Calculations on the (1 1 0) facet of cubic AlMn2Ta (space group Fm-3m) (6.3 Å thick layer) with DFT (LDA) (remark: doubtful: it includes the strain energy of another functional's geometry) yield a surface formation energy of 3.0 J m⁻².